Calculated properties

| crystal | symmetry | case | method | result |
|---|---|---|---|---|
| tetragonal Cs2SeF2Cl4 | I4/mmm | - | PBEsol | ΔH_f -1.6 eV atom⁻¹ |
| trigonal Ga3AlP2Sb2 | P3m1 | -2% [11-20] uniaxial strain | PET-OMat-S (machine-learned potential) | lowest optical-branch frequency at the BZ center (negative for an imaginary mode) 36.70 cm⁻¹ |
| TiPd2Zn | P4/mmm | - | r2SCAN | ΔH_f -0.6 eV atom⁻¹ |
| MgCu2SnTe4 | I-42m | - | PBEsol | volume per atom 29 A^3/atom |